Calculated properties

| formula | space group | case | theory | remark | result |
|---|---|---|---|---|---|
| cubic BaNiSn | P2_13 | - | r2SCAN | - | unit-cell parameter a 6.937 Å; ρ 6.263 g/cm3; average nearest-neighbor distance ⟨dNN⟩ 2.689 Å; minimum atomic pair distance r_min 2.493 Å |
| monoclinic Sr3MgAg8 | Cm | neutral Sr interstitial (Sr_i), cell size N_atoms = 36 | PBEsol | doubtful: a label or description may not fit the structure that was computed | density of states within about 0.4 eV of the Fermi energy 0.501 states/eV per atom |
| stannite Cu2CdSiTe4 | I-42m | Bi-for-Te substitution (BiTe), substitution level 1/16 | PBEsol | - | calculated highest occupied to lowest unoccupied eigenvalue gap 0.000 eV |
| orthorhombic LuCuO3 | Pnma | (100) surface plane, 6.1-Å-thick slab | HSE12s+SOC | - | VBM depth below vacuum 7.30 eV |
| tetragonal HfSn3Te4 | I4mm | - | rVV10 | - | cell volume per atom 32.4 A^3/atom |
| trigonal Li2BaSrBi2 | P-3m1 | (11-20) surface plane, 4.9-Å-thick slab | r2SCAN | - | calculated lowest direct band-gap energy E_dir 0.857 eV |
| Ir2AuZn3 | P4/mmm | (101) surface, 11.6 Å film | PBEsol | - | calculated Eg 0.00 eV |
| rhombohedral CsO3Br | R3m | (11-20) surface plane, 12.9-Å-thick slab | MS1 | doubtful: it includes the strain energy of another functional's geometry | surface formation energy 0.15 J/m2 |
| orthorhombic Pt4ZnAu3 | Fmm2 | - | r2SCAN+SOC | - | calculated Eg 0.00 eV |
| monoclinic Sn2Ge7Si3 | Cm | Al-for-Sn substitution (AlSn) (next to 3 Ge and 1 Si), substitution level 1/6 | LDA | doubtful: it includes the strain energy of another functional's geometry | substitution energy -0.18 eV |
| orthorhombic Ga2BN3 | Imm2 | neutral Ga antisite on the B site (GaB), cell size N_atoms = 30 | r2SCAN | - | mean radial shift ⟨Δr⟩ of the defect's first neighbours (negative if inward) 0.261 Å; displacement d_max of the most displaced host atom 0.281 Å |
| orthorhombic Y3ZnN | Cmcm | (100) surface plane, 5.3-Å-thick slab | r2SCAN | - | average nearest-neighbor distance ⟨dNN⟩ 2.419 Å; separation of the film's two opposite outermost atomic planes 3.937 Å; minimum atomic pair distance r_min 2.253 Å |
| TaCrGaC | P-6m2 | - | PBEsol+DMFT | - | maximum long-time d-shell magnetic moment in the paramagnetic phase 0.684 Bohr magnetons; largest instantaneous d-shell moment m_inst 2.084 Bohr magnetons |
| tetragonal Co4GaSe8 | I-4m2 | S-for-Se substitution (SSe) (4-fold site), substitution level 1/16 | HSE06 | - | density of states within about 0.4 eV of the Fermi energy 0.315 states/eV per atom |
| 1T-TiSe2 | P-3m1 | Re-for-Ti substitution (ReTi), 11.1% Re substitution | HSE06 | doubtful | net μ_spin per cell 2.825 Bohr magnetons; maximum spin magnetic moment on a single atom 1.909 Bohr magnetons |
| tetragonal Ta8Ir | I4/mmm | - | r2SCAN | - | unit-cell parameter a 9.727 Å; length of lattice vector c 3.321 Å |
| triclinic Ba6Au3Cu9Zn2As10 | P1 | middle one of the dopant pairs | PBEsol | - | density of states within about 0.4 eV of the Fermi energy 0.293 states/eV per atom |
| hexagonal HoCd2 | P6/mmm | - | r2SCAN+SOC | - | magnetic moment per atom 1.32 μB per atom |
| Y2O2BrI | P4mm | Te substituting for Br, 1 in 4 | r2SCAN+D3(BJ) | - | unit-cell parameter a 3.900 Å; length of lattice vector c 8.753 Å; doped-site bond distance d_avg, averaged over the 8 nearest neighbours 3.349 Å; ΔV_atom/V_atom 1.072 % |
| triclinic LiCN4H2O | P-1 | free-standing 2D crystal, 1-layer-thick film | HSE06+D3 | - | calculated Eg 5.57 eV |
| Mn4Co8SnPb3 | Pm-3m | - | r2SCAN+rVV10 | - | enthalpy of formation 0.06 eV atom⁻¹ |
| orthorhombic Sc2Ru3Al | Cmmm | - | vdW-DF3-opt2 | - | density of states within about 0.2 eV of the Fermi energy 0.840 states/eV per atom |
| TiMo2Si3Ge3 | C2 | - | PBEsol | - | density of states within about 0.4 eV of the Fermi energy 0.380 states/eV per atom; ΔE_mix vs. C222 TiMo2Ge6 and C222 TiMo2Si6 26.27 meV per atom |
| Ti3Rh2NiGaAl2 | Amm2 | Nb substituting for Ti (site 1 of 2), 11.1% Nb | LDA | - | density of states within about 0.4 eV of the Fermi energy 0.594 states/eV per atom |
| tetragonal CrPt6Au | P4/mmm | Ga-for-Au substitution (GaAu), substitution level 1/4 | PBEsol+DMFT | - | maximum long-time d-shell magnetic moment in the paramagnetic phase 3.449 Bohr magnetons; largest instantaneous d-shell moment m_inst 3.707 Bohr magnetons |
| orthorhombic Ti2NbAl3 | Cmmm | neutral Ti vacancy (VTi), cell size N_atoms = 36 | r2SCAN | - | density of states within about 0.4 eV of the Fermi energy 0.678 states/eV per atom |
| rhombohedral Mg4ZrNb3N8 | R-3m | - | PBEsol | - | density of states within about 0.4 eV of the Fermi energy 0.276 states/eV per atom |
| hexagonal Ca2NI | P6_3/mmc | La-for-Ca substitution (LaCa), substitution level 1/16 | r2SCAN+D3(BJ)-ATM | - | substitution energy 0.45 eV |
| orthorhombic Bi3InTe6 | Cmc2_1 | (110) surface plane, 9.6-Å-thick slab | r2SCAN | - | E_vac − E_CBM 4.60 eV |
| BaCaZn | - | (110)-oriented slab, thickness ~11 Å, Sr replacing the outermost Ba atoms | PBEsol | - | average nearest-neighbor distance ⟨dNN⟩ 3.131 Å; geometric thickness (center to center of the outermost atoms) 8.524 Å; substituent–host nearest-neighbor distance in the film 3.207 Å |
| tetragonal V8Ga2PbSi | I4/mmm | - | MS-PBEl | - | cell volume per atom 14.2 A^3/atom |
| Li2LaBiSe4 | P2/m | Sb substituting for Se (next to 2 Bi, 1 La and 3 Li), 1 in 16 | r2SCAN | - | unit-cell parameter a 7.172 Å; b lattice parameter 4.206 Å; length of lattice vector c 7.446 Å; doped-site bond distance d_avg, averaged over the 6 nearest neighbours 3.129 Å; ΔV_atom/V_atom 2.152 % |